formula  symmetry  case  method  remark  result
gaseous HfCl4(PMe3)  -  name: tetrachloro(trimethylphosphine)hafnium  r²SCAN-D4//ωB97X-D3(BJ)  not checked against measurements  ionization energy without geometry relaxation 8.98 eV; IP_ad 8.20 eV; EA (vertical) 0.42 eV; adiabatic electron affinity 0.81 eV; anion VDE 1.50 eV
SiCl* on Si-terminated tetragonal MoSi2(112)  -  in-plane cell area 1.24 nm²  r²SCAN+rVV10//rev-vdW-DF2  not checked against measurements; the surface itself rearranges  adlayer formation energy per adsorbate at 3.2 nm⁻², from SiH4(g), HCl(g) and H2(g) -1.35 eV; adlayer formation energy per adsorbate at 8.1 nm⁻², from SiH4(g), HCl(g) and H2(g) -1.15 eV
4H-SiC  P63mc  B on C's site next to N on C's site, 4H polytype, charge 0, on the C site with 4 Si at 1.89 Å and the C site with 4 Si at 1.88 to 1.90 Å, atom: Si with 2 C at 1.88 Å, 1 B at 1.89 Å and 1 N at 1.95 Å, 1.9 Å from the defect  r2SCAN meta-GGA  -  ground-state Bader charge of Si 2.56 e; defect-induced change in the Bader charge on silicon -0.17 e
monoclinic HfO2  -  interstitial H atom neighboring an interstitial H atom (H_i–H_i), charge 0, C1 symmetry, local vibrational mode: the 3rd highest of 4, a rattling of H2 mixed with its rotation, which is far from harmonic  HSE06 at r²SCAN's lattice  -  harmonic vibrational frequency 1110 cm⁻¹